Computed values

Formula & Space group & Case & Functional & Remark & Result \\
\hline
CH$_{3}$ on O/Ir(111) at an O precoverage of 9.7 atoms/nm² & - & slab area 1.03 × 10⁻¹⁴ cm² per cell & rev-vdW-DF2 & this method missed its lab check on clean surfaces; the layer rearranges into a higher form than its reference, and a lower one may exist; the search may have missed a lower arrangement of the layer & adsorption energy (negative if bound) -1.91 eV; change in adsorption energy from the clean surface (positive if weaker) 0.31 eV \\
bare (100)-oriented TiC surface & - & ordered monolayer of the carboxylic acid C9H18O2 (R-COOH → RCOO* + ½ H2, R = octyl), coverage 5.36 molecules nm⁻², 1 per surface cell & r2SCAN+rVV10 on rev-vdW-DF2 geometries & not checked against measurements & reaction energy per molecule (from the uncoated surface and the gas, negative if favourable) -1.60 eV; work function of the uncoated surface 4.54 eV \\
Y2O3 & Ia-3 & bixbyite-type structure, in shear on (011) along [100], other stresses relaxed & HSE06 on r2SCAN geometries & the same calculation in r2SCAN missed its lab check; earlier instabilities weren't tested & ideal shear strength (estimated at r2SCAN's peak strain) 14.7 GPa \\
Al(C$_{2}$H$_{5}$)$_{3}$* → Al(C$_{2}$H$_{5}$)$_{2}$* + C$_{2}$H$_{5}$* on the Al/Co-terminated CoAl(110) surface with 14.3 preadsorbed Al atoms/nm² & - & slab area 0.91 × 10⁻¹⁴ cm² per cell & rev-vdW-DF2 & the saddle has no imaginary mode on a rigid slab & Al-C distance in the transition state (breaking bond) 2.68 Å; net Bader charge on the adsorbate in the transition state -0.53 e; zero-point correction to the forward barrier -0.01 eV \\
β-gallium oxide & C2/m & vacancy–Mg complex (V$_{Ga}$–Mg$_{Ga}$), Ga sites: CN = 4 to O, d$_{avg}$ = 1.84 Å, and CN = 6 to O, d$_{avg}$ = 2.00 Å, M = 2 μB (q = -2), 1 μB (q = -3), metastable at q = -2 & HSE & the pair isn't bound at some charges; an unsure charge correction; its two charges lie on unlike sites; such energies were too low in their lab check & vertical emission energy if radiative (electron capture at charge -2) 0.84 eV; vertical photoionization energy (electron release from charge -3) 3.44 eV \\
amorphous ZrO$_{2}$ film on amorphous Al$_{2}$O$_{3}$ & - & O atom (bonded to 3 Zr at 2.07 to 2.15 Å; 2.0 Å from the defect's centre; 3.9 Å into the amorphous ZrO2 from the interface) at an O vacancy (charge +2; 5.7 Å into the amorphous ZrO2 from the interface) in a stack & HSE06 ΔSCF & atoms' shifts narrowly missed their lab check; one small model of the interface; includes a wider rearrangement of the stack & core-level O 1s binding-energy shift (relative to the mean line inside the amorphous ZrO2 without the defect) 0.96 eV \\
Mo at the Cu(111)/TaN(0001) coincidence interface with Ta-terminated WC-type TaN & - & one solute per 0.66 nm² of interface, lattice-matched at 4:3 surface cells with a 30° twist, mismatch strain of -0.6% and -0.6% taken up by TaN & RPBE & the same calculation in r2SCAN missed its lab check; an idealized interface, with no sites tried inside the TaN; the conductor would break within itself first & Rice-Wang change in the work of separation per solute atom (negative if embrittling) (solute on the Cu fracture surface) 1.10 eV \\
initially clean Ag(111) after adsorption of 1.2 O atoms per nm² & - & removal of one surface atom as Ag(g), periodic surface cell, 0.86 nm² in area & RPBE//r2SCAN+rVV10 & not checked against measurements; an upper bound & removal energy (at the easiest site found, with any ligands taken from the surface) 2.43 eV \\
pristine Mo(110) slab & - & band of the C-O stretch of CO bonded to W (2 modes per cell) at the reacting site after the step W(CO)6 → W(CO)5* + CO*, computational cell 1.1 nm² in area & rev-vdW-DF2 & not checked against measurements; the product may have lower forms & infrared intensity (per cell, field normal to the surface) 640 km/mol \\
the reaction RhCl(PF3)2* → RhCl(PF3)* + PF3* on Rh(211) precovered with 5.6 Cl per nm² & - & 1.78 nm² cell & r2SCAN+rVV10//rev-vdW-DF2 & the same calculation in rev-vdW-DF2 missed its lab check on clean surfaces' barriers; the slab's lower magnetic state isn't used & energy of the transition state relative to the gas-phase reactant -3.45 eV \\
Si(100)-(2×1):H with one H on each dimer atom & - & etch step (*Ge)(*Si)(*SiH)SiF + HF(g) + H2O(g) → (*Ge)(*Si)SiF2 + *SiH2 + H2O(g) (HF breaking the Si-Si dimer bond, with H2O as the proton's relay; Ge in place of one of the site's Si neighbours), periodic surface cell, 1.18 nm² in area & transition-state theory on rev-vdW-DF2//r2SCAN+rVV10 & r2SCAN+rVV10 missed its lab check on barriers & log10 of the rate constant of crossing the barrier in s⁻¹ (from the adsorbed state, 250 °C) 2.2; log10 of the rate constant of crossing the barrier in s⁻¹ (from the adsorbed state, 600 °C) 6.1 \\
outward O diffusion at the N-terminated (10$\bar{1}$1) surface of ε-TaN & - & weakest-bound of 8 O adatoms per supercell (9.5 atoms/nm²), from its preferred site 2.15 to 4.3 Å below the surface to its preferred subsurface site in the top 2.15 Å, others still adsorbed & RPBE on rescaled rev-vdW-DF2 geometries & not checked against measurements; the layer reconstructs the surface, and other reconstructions may be lower; a whole plane shifted sideways, so it may depend on the slab's size; metastable, as a structure with a displaced host atom lies lower; the saddle leads to a state with a displaced host atom; not the effective barrier, as the route passes a lower minimum that would trap the atom & energy of the saddle point relative to the starting site (without zero-point energy) 0.81 eV \\
gaseous BaI2 & - & name: barium diiodide & binary-encounter-Bethe (BEB) theory on G0W0 levels//ωB97X-D3(BJ) & not checked against measurements; too low, as an outer core shell is left out & electron-impact ionization rate coefficient (Maxwellian electrons, kT = 2 eV) 1.9e-15 m³/s; electron-impact ionization rate coefficient (Maxwellian electrons, kT = 3 eV) 1.1e-14 m³/s; electron-impact ionization rate coefficient (Maxwellian electrons, kT = 5 eV) 5.2e-14 m³/s; electron-impact ionization rate coefficient (Maxwellian electrons, kT = 10 eV) 1.9e-13 m³/s \\
diffusion of the interstitial H along the coincidence interface of C54 TiSi2(001) with bcc Ta(110) & - & matched at 6:15 surface cells, rotated by 10.7°, Ta strained by 1.6% and 0.2%, with a the shortest axis and c the longest & GGA-PBEsol & the same calculation in r2SCAN missed its lab check; an idealized interface & migration barrier (along [110]) 0.37 eV; migration barrier (in the plane, perpendicular to [110]) 0.37 eV; migration barrier in the easiest direction minus the bulk's -0.07 eV; migration barrier in the easiest direction minus the bulk's, plus the segregation energy -0.96 eV \\
baddeleyite (zirconia) & - & N–Ge complex (N$_{O}$–Ge$_{Zr}$), O site (3 × Zr, 2.05–2.16 Å), q = +3 & r²SCAN & - & Bader charge of Zr (one atom 3.4 Å from the defect's centre) 2.65 e; Bader charge of O (one atom 3.5 Å from the defect's centre) -1.38 e; Bader charge of O (one atom 4.2 Å from the defect's centre) -1.31 e; Bader charge of O (one atom 5.4 Å from the defect's centre) -1.34 e \\
reduced-density amorphous InGaZnO$_{4}$ (ρ = 5.53 g cm⁻³) & - & nearest metal to an H on metal at an O vacancy holding one H (charge -1; with two electrons trapped on metals) & LAK ΔSCF on r2SCAN geometries & not checked against measurements; a learned potential made the glass; without the cell's charged background, about 0.2 eV higher per unit of positive charge; most sites may ionize in a larger cell; some sites include a lasting rearrangement of the glass; most sites are probably less stable than at charge +1 & core-level Zn 2p binding-energy shift (relative to its element's mean in the defect-free film, mean over 8 sites where that is Zn) 0.14 eV; core-level Zn 2p binding-energy shift (relative to its element's mean in the defect-free film, lowest of 8 sites where that is Zn) -0.33 eV; core-level Zn 2p binding-energy shift (relative to its element's mean in the defect-free film, highest of 8 sites where that is Zn) 0.44 eV \\
precursor complex in the gas-phase ligand metathesis of GaH$_{2}$(CH$_{3}$) with BH$_{3}$ giving GaH$_{3}$ and BH$_{2}$CH$_{3}$ & - & singlet state & ωB97X-D3(BJ) & - & B-C distance (bond that the reaction forms) 3.50 Å; B-C Mayer bond order (bond that the reaction forms) 0.00 \\
the gas-phase ion-pair formation e⁻ + Si(NH2)(NMe2) → Si(NH2)⁻ + NMe2⁺ (rearranged) + e⁻ & - & - & CCSD(T)//ωB97X-D3(BJ) & not checked against measurements; a ground state's spin is unsure & thermochemical threshold energy at 0 K 9.49 eV \\
Ge(110), with one H on each top Ge atom & - & etch step (*Ge)(*GeH)2Ge• + CHF3(g) → (*Ge)(*GeH)2GeF + CHF2(g) (the dangling bond taking F from CHF3), 1.36 nm² cell & HSE06-D3(BJ)//r2SCAN+rVV10 with a ωB97M-V cluster correction & not checked against measurements & adsorption energy before reaction (negative if bound) -0.15 eV; reaction energy (from the separated reactants to the separated products) 0.68 eV; reaction energy (from the separated reactants to the adsorbed products, before desorption) 0.55 eV; desorption energy of the gaseous product 0.13 eV \\
(In + Ta)-doped rutile TiO$_{2}$ (16-f.u. cell, Ti sites substituted with 1 In and 1 Ta) & - & most stable configuration found, cell and ions fully relaxed, Cm symmetry, ideal rutile axes (a ≤ b) & r2SCAN+rVV10 & not checked against measurements; the rutile cell can't hold a distortion that may lower it; functionals disagree on how polar it is; the cell is polar, so this may be a frozen ferroelectric's response; undoped rutile TiO2 comes out much too soft; includes local shifts around the defects & ionic polarization from formal charges 4.3 μC/cm² \\
4H-silicon carbide & P6$_{3}$mc & vacancy–B complex (V$_{Si}$–B$_{C}$), C_h–Si_k site pair, total magnetization 1 μ_B (q = -2) and 0 μ_B (q = -3) & HISS & the same atoms are lower as another defect; such values missed their lab check & emission width at 0 K (hole capture at charge -3) 0.41 eV \\
antipolar orthorhombic (Pbca) HfO2 with S on 3.12% of the anion sites & - & Hf$_{32}$O$_{62}$S$_{2}$ supercell, cell shape and volume relaxed to zero stress & GGA-PBEsol & not checked against measurements & shortest edge of the pseudocubic cell 5.016 Å; middle edge of the pseudocubic cell 5.069 Å; longest edge of the pseudocubic cell 5.258 Å \\
α-cristobalite SiO$_{2}$(101) surface with 4.9 single silanol groups/nm² & - & reaction O-AlBr2* + NH3 → O-AlBr(NH2)* + HBr (co-reactant's ligand exchange; following O-H* + AlBr3 → O-AlBr2* + HBr; the grafted Al is bonded to one O and one OH of the surface), simulation box cross-sectional area: 1.63 nm2 & r2SCAN+rVV10 & not checked against measurements & reaction energy (from the separated reactants to the separated products, at the best site found) 0.69 eV \\
Si-Si bond cleavage in Si(SiH$_{3}$)$_{2}$(OH)-SiH$_{3}$ (a cluster model of silicon) by OH⁻ in aqueous solution & - & 2 extra explicit H2O, [etchant] = 1 M, associative pathway & ωB97M-V/SMD//B3LYP-D4 & this method missed its lab check & electronic energy of the reactant complex relative to the separated reactants -80.7 kJ/mol; electronic energy of the first transition state relative to the separated reactants (Si-O forms and H transfer) -36.5 kJ/mol; electronic energy of the first intermediate relative to the separated reactants (adduct) -66.8 kJ/mol; electronic energy of the second transition state relative to the separated reactants (Si-Si breaks) -39.8 kJ/mol; electronic energy of the second intermediate relative to the separated reactants (with the bond broken and a new group on the center) -67.8 kJ/mol; electronic energy of the third transition state relative to the separated reactants (H transfer) -55.6 kJ/mol \\
bilayer of MoSiGeN4 (N-Si-N-Mo-N-Ge-N from the bottom) in AbBcBbA CaAbAaC stacking & - & atomic planes listed from the bottom, A/B/C for anions and a/b/c for cations & DFT-LDA & not checked against measurements & energy relative to AbBcBbA BcCaCcB stacking -6.39 meV per unit cell; interlayer spacing between the facing atomic planes 2.887 Å; electrostatic potential step (vacuum above minus below) -1200.8 mV; interlayer shear mode of rigid layers 17.9 cm-1; interlayer breathing mode of rigid layers 26.7 cm-1 \\
gas-phase adduct of PtCl2(CO) with SiHCl3 preceding oxidative addition to form PtH(SiCl3)Cl2(CO) & - & singlet & ωB97X-D3(BJ) & - & Si-H distance (bond that the reaction breaks) 1.46 Å; Si-H Mayer bond order (bond that the reaction breaks) 0.95; Pt-Si distance (bond that the reaction forms) 3.57 Å; Pt-Si Mayer bond order (bond that the reaction forms) 0.00; Pt-H distance (bond that the reaction forms) 4.05 Å; Pt-H Mayer bond order (bond that the reaction forms) 0.00 \\
zinc blende ZnO co-doped with 4.17% Na and 4.17% Ga on the cation sites & - & fully relaxed, single Zn$_{44}$Na$_{2}$Ga$_{2}$O$_{48}$ SQS & r2SCAN+rVV10 & - & effective coordination number of Zn 4.0; mean bond length of Zn 1.965 Å; effective coordination number of Ga 4.0; mean bond length of Ga 1.862 Å; effective coordination number of Na 4.0; mean bond length of Na 2.177 Å \\
polar orthorhombic Hf$_{0.5}$Zr$_{0.5}$O$_{2}$ (space group Pca2_1) with 6.25% of the cations replaced by La and 3.12% of the anions replaced by H & - & cell and ions relaxed to zero stress, single Hf$_{15}$Zr$_{15}$La$_{2}$O$_{62}$H$_{2}$ SQS cell, single-domain state, 1 along the long axis, 3 along P measured from the fluorite phase & r²SCAN & not checked against measurements & elastic constant C44 88 GPa; elastic constant C55 80 GPa; elastic constant C66 115 GPa \\
alpha-beryllium monoxide & - & Ag dopant on a Be site, with the pure elements as reservoirs & HSE & not checked against measurements & formation energy with Fermi level in mid gap 7.82 eV; most stable charge with Fermi level in mid gap -1 e; formation energy with Fermi level at valence band top (charge +2) 7.84 eV; formation energy with Fermi level at valence band top (charge +1) 8.13 eV; formation energy with Fermi level at valence band top (charge 0) 9.77 eV; formation energy with Fermi level at valence band top (charge -1) 12.61 eV \\
Ga-O bond breaking by H$_{3}$PO$_{4}$(aq) in Ga$_{2}$O$_{3}$ modeled as a GaF$_{2}$(H$_{2}$O)-OGa(OH)$_{2}$(H$_{2}$O) cluster & - & 1 M etchant, 3 more waters treated explicitly, bond from the metal to the incoming group forms first & ωB97M-V/C-PCM//B3LYP-D4 & this method missed its lab check; includes the metal's uptake of water; the metal may hold too few waters; forms with a further bridge, which can be much lower, were left out & Gibbs energy of the reactant complex relative to the separated reactants (25 °C) -40.8 kJ/mol; Gibbs energy of the first transition state relative to the separated reactants (Ga-O forms, 25 °C) -25.5 kJ/mol; Gibbs energy of the intermediate relative to the separated reactants (with the bond whole and a new group other than water on the metal, 25 °C) -68.7 kJ/mol; Gibbs energy of the second transition state relative to the separated reactants (Ga-O breaks, 25 °C) -35.9 kJ/mol; Gibbs energy of the product complex relative to the separated reactants (25 °C) -67.4 kJ/mol \\
cubic indium aluminum arsenide (InAl$_{3}$As$_{4}$) & P$\bar{4}$3m & Sn-on-As substitution (Sn$_{As}$), atomically ordered alloy & HSE & not checked against measurements & emission width at 300 K (electron capture at charge 0) 0.30 eV \\
aluminum nitride & - & Ti–Hf complex (Ti$_{Al}$–Hf$_{Al}$), charge -1, spin 3/2, about C1 symmetry, nucleus: Ti with 4 N at 2.07 to 2.18 Å, part of the defect and with the most spin & PBEsol on HSE06 geometries & not checked against measurements; the ground state is unsure & quadrupole coupling eQVzz/h of ⁴⁷Ti -18.6 MHz \\